DFT results

Crystal & Symmetry & Method & Result \\
\hline
MoPd2NiGe2 & #115 & MACE-MPA-0 (machine-learned potential) & K0 147 GPa \\
CuSbTe2 & #160 & PET-OMat-S (machine-learned potential) & mean atomic volume 32.3 Å3/atom \\